Calculated properties

PET-MAD-S 1.6 (machine-learned potential) gives rhombohedral Li$_{4}$CaBi$_{2}$ intermetallic (R$\bar{3}$m) a volume of 23.2 Å³ per atom.
HSE06 predicts that tetragonal PdCuSn$_{4}$ intermetallic (P4/mmm) has a volume of 22.5 Å³ per atom.
rev-vdW-DF2 predicts that K2Li2HfSe4 (C2/m) (remark: doubtful) has a directional harmonic mean hole mass ⟨1/m$_{h}$*⟩⁻¹ of 0.538 m_e.
MACE-MPA-0 (machine-learned potential) gives Rb2SnCl4I2 (I4/mmm) a ΔE$_{f}$ of -1.41 eV per atom.
BEEF-vdW predicts that ZrMnCoSn (F-43m) (remark: without LO-TO splitting) has a maximum zone-center phonon frequency (no LO-TO splitting) of 230 cm⁻¹.
r2SCAN gives orthorhombic Zr$_{8}$Co$_{3}$Cu intermetallic (C222) (under biaxial strain of -0.5% in the (010) plane) a distance from Zr to its farthest first-shell neighbor of 3.484 Å and an ε$_{⊥}$ (normal to the (010) plane) of 0.695 %.
r2SCAN+D3(BJ) predicts that rhombohedral strontium tin iodide Sr$_{2}$SnI$_{6}$ (R$\bar{3}$m) has a calculated direct gap E$_{g}$,dir of 2.404 eV.
PET-OMat-S (machine-learned potential) gives normal spinel magnesium orthotitanate a volume of 10.8 Å³ per atom.
LAK gives ScMn2B6 (Immm) (spins ferromagnetic) a net spin moment of 0.42 Bohr magnetons per atom.
r2SCAN predicts that tetragonal iron palladium antimonide FePd$_{5}$Sb (P4/mmm) (uniaxial ε_[110] = -2.25%, ε$_{⊥}$ = 0) has a net spin moment of 0.00 Bohr magnetons per atom.
r2SCAN gives K4BeAsP (R3m) a calculated direct gap E$_{g}$,dir of 1.452 eV.
HSE06 gives tetragonal ZrCdAl$_{2}$ intermetallic (P4/mmm) (at the lattice parameters of ZrGaAl$_{2}$) a K$_{0}$ of 142 GPa.
PBEsol predicts that rhombohedral Ca$_{2}$Rh$_{3}$Zn intermetallic (R$\bar{3}$m) (+2% uniaxial strain parallel to [0001]) has a density of electronic states g(E) within roughly 0.2 eV on either side of the Fermi level of 0.964 states/eV per atom, a strain energy per atom of 3.462 meV/atom and a uniaxial tensile stress (negative in compression) of 3.135 GPa.
r2SCAN gives orthorhombic Sc$_{4}$Ir$_{3}$Pd intermetallic (Cmmm) a volume of 17.0 Å³ per atom.
PBEsol gives triclinic Ta$_{3}$Au$_{3}$Zn$_{3}$Al$_{2}$Ga (P$\bar{1}$) a density of electronic states g(E) within roughly 0.4 eV on either side of the Fermi level of 0.402 states/eV per atom.
rev-vdW-DF2 gives rhombohedral Ge$_{3}$NO$_{4}$F$_{3}$ (R3) a calculated direct gap E$_{g}$,dir of 2.079 eV.